formula & symmetry & method & result \\
\hline
Al10Co3Fe7 & P2/m, #10 & r2SCAN & density 5.71 g/cm3; formation energy with respect to competing phases 40 meV atom⁻¹; cohesive energy Ec 4.43 eV/atom; density of states at the Fermi level 0.21 per eV per atom \\
BiO4Ru & P2_1/c, #14 & r2SCAN & density 8.21 g/cm3; formation energy with respect to competing phases 7 meV atom⁻¹; cohesive energy Ec 4.52 eV/atom \\
Ba2BiO6Y & C2/m, #12 & r2SCAN+rVV10 & density 7.07 g/cm3; formation energy with respect to competing phases -99 meV atom⁻¹; cohesive energy Ec 5.59 eV/atom \\
GeS3Se & R-3m, #166 & r2SCAN+rVV10 & density 3.36 g/cm3; formation energy with respect to competing phases 292 meV atom⁻¹; cohesive energy Ec 3.15 eV/atom; density of states at the Fermi level 0.40 per eV per atom \\